Relaxed structures from a DFT study of interstitial H at the perfect basal screw dislocation in GaN (P63mc)

They can include metastable forms and reference structures, such as a clean host or a free molecule. Learned potentials proposed many of the starting structures, and made any amorphous part.

The defect in the dipole's cell (Ga288HN288, charge +1), relaxed in r2SCAN:
577
Lattice="16.6421 -15.5336 1.5917 16.5744 15.5336 -1.592 0 0 12.7345" pbc="T T T"
N 23.27 7.453 -0.676
Ga 10.366 8.082 -0.635
N 12.205 7.452 -0.478
Ga 21.432 8.099 -0.51
N 21.437 10.049 -0.491
Ga 12.218 10.657 -0.495
N 21.437 4.871 -0.399
Ga 12.22 5.498 -0.419
N 17.742 7.457 -0.406
Ga 15.902 8.088 -0.4
N 15.904 10.039 -0.405
Ga 17.743 10.679 -0.397
N 15.909 4.863 -0.313
Ga 17.744 5.507 -0.322
N 17.736 12.63 -0.323
Ga 15.9 13.264 -0.303
N 12.205 2.265 -0.185
Ga 21.414 2.921 -0.242
N 17.73 2.273 -0.136
Ga 15.896 2.914 -0.146
N 15.932 -0.317 0.136
Ga 17.759 0.327 0.11
N 21.467 -0.318 0.198
Ga 12.241 0.32 0.182
N 3.857 2.276 0.209
Ga 29.738 2.92 0.215
N 17.769 -2.904 0.322
Ga 15.928 -2.267 0.299
Ga 23.278 0.353 0.274
N 12.246 -2.914 0.392
Ga 21.452 -2.27 0.415
N 10.43 -0.32 0.38
Ga 10.413 -2.263 0.537
N 26.012 2.479 0.522
N 23.29 -2.909 0.626
Ga 7.609 2.904 0.56
N 7.612 4.855 0.608
N 10.404 -5.493 0.662
Ga 23.299 -4.868 0.655
H 26.111 1.482 0.702
Ga 26.049 5.51 0.66
N 27.011 -5.488 0.925
Ga 6.701 -4.841 0.945
N 9.431 7.445 0.943
Ga 24.2 8.098 0.897
N 6.691 -2.888 0.969
N 24.209 4.893 1.009
Ga 9.443 5.489 0.961
Ga 27.04 -2.305 1.064
N 26.994 -0.29 1.122
Ga 24.153 2.967 1.109
N 20.504 7.463 1.096
Ga 13.138 8.082 1.12
N 13.14 10.034 1.101
Ga 20.506 10.685 1.116
N 28.859 -2.919 1.192
Ga 4.855 -2.267 1.177
N 9.392 2.251 1.242
N 13.149 4.86 1.196
Ga 20.503 5.515 1.192
N 14.977 7.452 1.191
Ga 18.664 8.096 1.179
N 18.667 10.046 1.186
Ga 14.981 10.672 1.187
Ga 6.644 0.353 1.319
N 18.669 4.871 1.276
Ga 14.985 5.501 1.264
N 14.975 12.624 1.272
Ga 18.66 13.269 1.276
N 4.837 -0.316 1.392
Ga 28.841 0.335 1.386
N 20.48 2.276 1.389
Ga 13.137 2.912 1.397
Ga 18.65 2.922 1.433
N 32.531 -0.319 1.45
Ga 1.147 0.328 1.48
N 14.971 2.271 1.46
N 14.99 -13.266 1.732
N 18.692 -0.316 1.726
Ga 15.001 0.323 1.71
Ga 20.514 0.34 1.738
Ga 18.677 -12.612 1.754
N 13.177 -0.321 1.789
N 28.797 2.274 1.803
Ga 4.792 2.925 1.84
N 18.694 -10.662 1.915
Ga 15.014 -10.028 1.929
N 15.009 -2.907 1.907
Ga 18.688 -2.267 1.906
N 13.173 -10.67 2.006
Ga 20.531 -10.024 1.999
N 15.006 -8.079 1.998
Ga 18.691 -7.44 2.009
N 18.695 -5.489 1.999
Ga 15.009 -4.855 1.996
N 20.528 -2.903 2.005
Ga 13.17 -2.269 1.957
N 24.296 -0.302 2.011
Ga 9.445 0.322 1.962
N 6.589 2.245 2.024
N 20.531 -8.074 2.093
Ga 13.169 -7.436 2.067
N 13.171 -5.492 2.08
Ga 20.533 -4.858 2.068
Ga 27.031 3.032 2.103
N 9.463 -2.9 2.17
Ga 24.241 -2.257 2.22
N 27.003 4.936 2.239
Ga 6.661 5.486 2.19
N 9.465 -8.078 2.251
Ga 24.234 -7.456 2.297
N 24.242 -5.497 2.263
Ga 9.472 -4.848 2.267
N 7.634 -5.484 2.516
Ga 26.077 -4.867 2.51
N 23.267 7.466 2.515
Ga 10.367 8.077 2.549
N 26.069 -2.903 2.592
Ga 7.641 -2.25 2.55
N 10.389 4.852 2.593
Ga 23.263 5.523 2.612
N 12.208 7.45 2.704
Ga 21.428 8.103 2.675
N 21.435 10.053 2.693
Ga 12.215 10.663 2.688
N 3.922 -2.898 2.768
Ga 29.787 -2.271 2.815
N 7.687 -0.307 2.76
Ga 26.031 0.325 2.825
N 23.195 2.26 2.782
Ga 10.378 2.907 2.831
N 21.43 4.883 2.787
Ga 12.221 5.497 2.764
N 17.741 7.458 2.777
Ga 15.901 8.089 2.783
N 15.903 10.04 2.777
Ga 17.742 10.68 2.786
N 15.908 4.864 2.869
Ga 17.743 5.509 2.861
N 17.736 12.631 2.86
Ga 15.901 13.264 2.881
N 2.075 -0.315 3.046
N 29.767 -0.319 2.962
Ga 3.901 0.34 3.032
N 12.205 2.264 2.998
N 17.729 2.274 3.047
Ga 15.895 2.915 3.037
Ga 21.391 2.936 2.95
Ga 31.605 0.321 3.057
N 17.752 -13.26 3.324
Ga 15.925 -12.617 3.336
N 15.931 -0.317 3.319
Ga 17.758 0.328 3.292
N 21.447 -0.318 3.381
Ga 12.241 0.319 3.365
N 3.857 2.275 3.392
Ga 29.757 2.918 3.402
N 15.934 -10.669 3.507
Ga 17.772 -10.025 3.513
N 17.768 -2.903 3.505
Ga 15.928 -2.266 3.483
Ga 23.243 0.358 3.454
N 21.46 -10.658 3.592
Ga 12.271 -9.997 3.627
N 17.768 -8.076 3.594
Ga 15.929 -7.44 3.59
N 15.931 -5.491 3.59
Ga 17.769 -4.854 3.581
N 12.246 -2.913 3.576
Ga 21.457 -2.273 3.596
N 10.43 -0.32 3.563
N 25.998 2.258 3.585
N 12.246 -8.06 3.672
Ga 21.462 -7.446 3.698
N 21.468 -5.491 3.675
Ga 12.244 -4.859 3.679
Ga 10.413 -2.263 3.72
Ga 7.609 2.902 3.743
Ga 10.399 -7.437 3.829
N 10.404 -5.489 3.847
Ga 23.304 -4.854 3.831
N 23.298 -2.894 3.796
N 7.612 4.852 3.791
N 23.3 -8.092 3.866
Ga 26.043 5.533 3.864
N 27.014 -5.5 4.108
Ga 6.7 -4.838 4.129
Ga 9.442 5.485 4.144
N 9.429 7.439 4.125
Ga 24.197 8.109 4.086
N 6.691 -2.886 4.152
Ga 27.028 -2.278 4.228
Ga 24.211 2.924 4.249
N 24.219 4.87 4.187
N 20.502 7.466 4.282
Ga 13.139 8.081 4.302
N 13.142 10.031 4.283
Ga 20.506 10.685 4.301
N 28.857 -2.92 4.374
Ga 4.855 -2.266 4.361
N 27.041 -0.33 4.359
N 9.392 2.25 4.426
N 13.15 4.858 4.379
Ga 14.985 5.5 4.447
Ga 20.498 5.52 4.38
N 14.979 7.451 4.374
Ga 18.662 8.097 4.363
N 18.666 10.047 4.369
Ga 14.981 10.671 4.37
Ga 6.644 0.352 4.503
N 18.666 4.872 4.46
N 14.978 12.621 4.456
Ga 18.662 13.269 4.46
N 4.837 -0.316 4.575
N 32.531 -0.319 4.631
Ga 28.851 0.322 4.583
N 14.971 2.271 4.644
N 20.468 2.275 4.576
Ga 13.137 2.911 4.58
Ga 18.643 2.923 4.62
Ga 1.147 0.328 4.662
N 15.002 -13.266 4.915
Ga 18.677 -12.613 4.938
N 18.685 -0.317 4.911
Ga 15.001 0.322 4.894
Ga 20.504 0.339 4.924
N 13.177 -0.32 4.972
N 28.807 2.263 4.976
Ga 4.792 2.925 5.024
N 18.694 -10.662 5.099
Ga 15.019 -10.027 5.116
N 15.008 -2.906 5.091
Ga 13.17 -2.268 5.141
Ga 18.688 -2.268 5.088
Ga 9.445 0.322 5.146
N 13.182 -10.67 5.189
Ga 20.531 -10.024 5.182
N 15.008 -8.078 5.183
Ga 18.691 -7.44 5.193
N 18.695 -5.49 5.182
Ga 15.009 -4.854 5.181
Ga 20.533 -4.858 5.25
N 20.528 -2.904 5.186
N 24.298 -0.31 5.18
N 6.589 2.245 5.208
Ga 26.986 2.917 5.185
N 20.531 -8.074 5.275
Ga 13.171 -7.434 5.26
N 13.171 -5.49 5.268
N 9.46 -8.062 5.443
N 24.241 -5.498 5.44
N 9.464 -2.899 5.355
Ga 24.245 -2.261 5.396
N 26.993 4.857 5.397
Ga 6.66 5.483 5.372
Ga 24.234 -7.457 5.477
Ga 9.472 -4.846 5.452
N 7.633 -5.477 5.702
Ga 26.079 -4.868 5.686
Ga 7.641 -2.25 5.735
N 23.268 7.453 5.696
Ga 10.369 8.069 5.728
N 26.069 -2.913 5.766
N 10.389 4.851 5.777
Ga 23.267 5.504 5.788
N 7.687 -0.307 5.945
N 23.199 2.247 5.946
Ga 12.222 5.494 5.947
N 12.209 7.444 5.885
Ga 21.43 8.1 5.86
N 21.436 10.05 5.877
Ga 12.215 10.657 5.868
N 3.924 -2.898 5.952
Ga 29.786 -2.278 5.994
Ga 26.052 0.317 5.968
Ga 10.378 2.906 6.016
N 21.43 4.879 5.969
Ga 17.742 5.508 6.046
N 17.742 7.457 5.962
Ga 15.902 8.087 5.966
N 15.905 10.038 5.959
Ga 17.744 10.679 5.969
N 17.74 12.63 6.043
Ga 21.398 2.931 6.126
N 15.908 4.863 6.053
Ga 15.905 13.263 6.062
N 2.076 -0.315 6.228
N 29.785 -0.327 6.154
Ga 3.901 0.34 6.215
Ga 31.612 0.32 6.243
N 12.206 2.264 6.183
N 17.726 2.274 6.233
Ga 15.893 2.914 6.222
N 17.755 -13.261 6.508
Ga 15.928 -12.619 6.523
N 15.928 -0.318 6.504
Ga 12.241 0.319 6.549
Ga 17.754 0.328 6.477
N 21.447 -0.322 6.562
Ga 23.248 0.351 6.617
N 3.858 2.275 6.577
Ga 29.744 2.912 6.579
N 15.936 -10.67 6.693
Ga 17.773 -10.026 6.698
N 17.766 -2.905 6.687
Ga 15.927 -2.267 6.667
N 10.43 -0.319 6.748
N 21.46 -10.658 6.775
Ga 12.253 -10.027 6.806
N 17.769 -8.077 6.778
Ga 15.93 -7.441 6.775
N 15.931 -5.492 6.774
Ga 17.769 -4.855 6.765
N 12.246 -2.912 6.761
Ga 21.456 -2.276 6.775
N 25.995 2.238 6.759
N 12.238 -8.08 6.855
Ga 21.461 -7.449 6.881
N 21.466 -5.494 6.857
Ga 12.244 -4.857 6.865
Ga 10.413 -2.263 6.905
Ga 7.609 2.904 6.927
N 23.299 -8.096 7.046
Ga 10.4 -7.435 7.018
N 10.405 -5.488 7.033
Ga 23.302 -4.86 7.006
N 23.295 -2.901 6.974
N 7.612 4.855 6.976
Ga 26.049 5.497 7.028
N 27.018 -5.512 7.285
Ga 6.7 -4.838 7.316
N 6.691 -2.885 7.338
Ga 9.444 5.486 7.329
N 9.432 7.442 7.311
Ga 24.202 8.094 7.266
Ga 27.026 -2.286 7.387
Ga 24.213 2.909 7.412
N 24.218 4.855 7.367
Ga 4.854 -2.266 7.545
N 27.044 -0.339 7.527
N 20.503 7.463 7.466
Ga 13.141 8.074 7.483
Ga 18.663 8.096 7.547
N 13.146 10.023 7.462
Ga 20.506 10.683 7.485
N 28.857 -2.926 7.558
N 9.392 2.251 7.61
N 13.15 4.859 7.564
N 18.667 4.871 7.644
Ga 14.986 5.498 7.632
Ga 20.501 5.516 7.562
N 14.981 7.449 7.558
N 18.666 10.045 7.554
Ga 14.985 10.667 7.552
N 14.986 12.617 7.637
Ga 18.661 13.268 7.645
Ga 6.644 0.353 7.687
N 4.836 -0.316 7.76
N 32.54 -0.321 7.815
Ga 1.152 0.328 7.846
Ga 28.854 0.309 7.762
N 14.972 2.271 7.829
N 20.473 2.273 7.757
Ga 13.137 2.911 7.766
Ga 18.646 2.922 7.802
N 14.998 -13.266 8.099
Ga 18.678 -12.613 8.123
N 18.685 -0.318 8.094
Ga 15.001 0.322 8.079
Ga 20.503 0.337 8.103
N 13.177 -0.32 8.157
N 28.806 2.251 8.16
Ga 4.793 2.925 8.208
N 18.694 -10.663 8.284
Ga 15.014 -10.03 8.299
N 15.008 -2.908 8.275
Ga 13.17 -2.269 8.326
Ga 18.686 -2.269 8.27
Ga 9.445 0.323 8.33
N 13.177 -10.677 8.372
Ga 20.532 -10.025 8.366
N 15.006 -8.082 8.366
Ga 13.167 -7.445 8.441
Ga 18.691 -7.442 8.377
N 18.693 -5.491 8.365
Ga 15.008 -4.858 8.365
Ga 20.531 -4.862 8.431
N 20.525 -2.908 8.365
N 24.296 -0.327 8.358
N 6.589 2.246 8.392
Ga 26.985 2.905 8.351
N 20.53 -8.076 8.459
N 13.17 -5.498 8.451
N 9.463 -2.9 8.539
N 9.464 -8.088 8.621
N 24.236 -5.511 8.618
Ga 9.472 -4.848 8.637
Ga 24.242 -2.277 8.569
N 26.991 4.843 8.578
Ga 6.661 5.486 8.559
Ga 24.232 -7.466 8.657
N 7.634 -5.487 8.884
Ga 26.074 -4.893 8.855
N 26.062 -2.944 8.921
Ga 7.641 -2.25 8.919
N 23.27 7.445 8.878
Ga 10.367 8.077 8.916
N 10.389 4.853 8.962
Ga 23.272 5.494 8.969
Ga 21.433 8.095 9.043
N 3.923 -2.899 9.137
N 7.687 -0.307 9.129
Ga 26.05 0.306 9.1
N 23.203 2.238 9.13
Ga 12.221 5.497 9.132
N 12.208 7.451 9.071
N 17.742 7.456 9.146
N 15.904 10.037 9.145
N 21.437 10.047 9.06
Ga 12.231 10.636 9.052
Ga 29.799 -2.284 9.169
Ga 10.378 2.908 9.2
N 15.91 4.863 9.238
N 21.433 4.875 9.152
Ga 17.744 5.507 9.23
Ga 15.902 8.087 9.15
Ga 17.743 10.679 9.154
N 17.738 12.629 9.228
Ga 15.902 13.262 9.248
N 29.798 -0.333 9.334
Ga 21.402 2.928 9.308
N 2.076 -0.316 9.415
Ga 3.901 0.341 9.4
Ga 31.62 0.319 9.424
N 12.205 2.265 9.367
N 17.731 2.273 9.418
Ga 15.896 2.913 9.406
N 17.753 -13.26 9.692
Ga 15.924 -12.619 9.705
N 15.931 -0.318 9.688
N 21.444 -0.329 9.744
Ga 12.241 0.32 9.733
Ga 17.758 0.327 9.663
Ga 23.237 0.345 9.774
N 3.857 2.276 9.761
Ga 29.741 2.908 9.76
N 15.933 -10.671 9.877
Ga 17.771 -10.027 9.881
Ga 17.769 -4.856 9.949
N 12.245 -2.916 9.944
N 17.768 -2.905 9.873
Ga 15.928 -2.268 9.851
N 10.43 -0.32 9.931
N 21.461 -10.657 9.96
Ga 12.25 -10.035 9.989
N 12.237 -8.087 10.039
N 17.768 -8.077 9.962
Ga 15.928 -7.443 9.958
N 15.932 -5.494 9.958
N 21.46 -5.499 10.041
Ga 12.243 -4.862 10.047
Ga 21.446 -2.282 9.954
N 26 2.209 9.952
Ga 21.458 -7.452 10.065
N 23.283 -2.923 10.139
Ga 10.413 -2.263 10.088
Ga 7.609 2.904 10.111
N 23.3 -8.09 10.235
Ga 10.398 -7.446 10.197
N 10.403 -5.497 10.215
Ga 23.297 -4.879 10.183
N 7.613 4.855 10.16
Ga 26.048 5.491 10.209
Ga 24.203 8.094 10.446
N 27.014 -5.493 10.477
Ga 6.701 -4.842 10.497
N 6.691 -2.888 10.521
Ga 27.059 -2.38 10.504
Ga 9.443 5.489 10.513
N 9.431 7.447 10.495
N 27.098 -0.43 10.599
Ga 24.216 2.897 10.6
N 24.219 4.846 10.552
N 20.504 7.46 10.649
N 28.883 -2.953 10.735
Ga 4.855 -2.267 10.729
N 13.149 4.861 10.748
Ga 20.504 5.513 10.745
N 14.98 7.45 10.742
Ga 13.14 8.076 10.673
Ga 18.664 8.095 10.73
N 13.144 10.026 10.658
N 18.667 10.045 10.737
Ga 14.984 10.669 10.738
Ga 20.507 10.683 10.667
N 9.392 2.251 10.793
N 18.67 4.869 10.828
Ga 14.986 5.499 10.816
N 14.977 12.62 10.824
Ga 18.661 13.268 10.828
N 4.837 -0.316 10.943
Ga 28.87 0.304 10.933
Ga 6.644 0.353 10.87
N 20.483 2.27 10.942
Ga 13.137 2.913 10.949
N 32.534 -0.321 11.004
Ga 1.149 0.327 11.032
N 14.972 2.271 11.012
Ga 18.653 2.919 10.987
N 14.996 -13.268 11.283
Ga 18.677 -12.613 11.306
N 13.177 -0.321 11.34
N 18.693 -0.318 11.279
Ga 15.001 0.323 11.262
Ga 20.515 0.334 11.294
N 28.8 2.239 11.349
Ga 4.793 2.926 11.392
N 18.693 -10.663 11.467
Ga 15.011 -10.032 11.482
N 18.695 -5.49 11.55
Ga 15.007 -4.858 11.548
N 15.008 -2.909 11.459
Ga 13.17 -2.269 11.508
Ga 18.689 -2.268 11.456
N 24.256 -0.378 11.54
Ga 9.445 0.322 11.514
Ga 26.989 2.89 11.527
N 13.173 -10.682 11.558
Ga 20.531 -10.025 11.55
N 15.004 -8.083 11.55
N 20.53 -8.076 11.644
Ga 13.166 -7.446 11.623
Ga 18.691 -7.441 11.56
N 13.17 -5.499 11.633
Ga 20.534 -4.86 11.619
N 20.531 -2.904 11.556
N 6.589 2.245 11.575
N 9.463 -2.901 11.722
Ga 24.182 -2.341 11.749
Ga 6.662 5.488 11.741
N 9.464 -8.093 11.803
Ga 24.235 -7.452 11.846
N 24.242 -5.485 11.81
Ga 9.472 -4.849 11.818
N 26.986 4.835 11.763
N 7.635 -5.488 12.066
Ga 26.08 -4.862 12.055
N 26.074 -2.861 12.119
Ga 7.641 -2.251 12.102
Ga 26.061 -0.226 12.14
N 10.389 4.853 12.144
Ga 23.27 5.505 12.148
N 3.923 -2.899 12.32
N 7.687 -0.307 12.311
N 23.237 2.24 12.335
Ga 29.787 -2.283 12.358
Ga 10.378 2.908 12.383
N 29.774 -0.331 12.524
N 2.076 -0.316 12.598
Ga 3.901 0.34 12.583
Ga 31.607 0.32 12.611
N 17.751 -13.261 12.876
Ga 15.922 -12.619 12.889
N 15.933 -10.671 13.06
N 21.461 -10.656 13.143
Ga 17.771 -10.026 13.064
N 17.768 -8.077 13.146
Ga 15.929 -7.442 13.14
N 15.932 -5.493 13.141
Ga 17.769 -4.855 13.133
Ga 12.245 -10.033 13.172
N 12.236 -8.085 13.223
Ga 21.46 -7.449 13.249
N 21.464 -5.495 13.227
Ga 12.243 -4.859 13.229
N 23.301 -8.088 13.416
Ga 10.398 -7.441 13.377
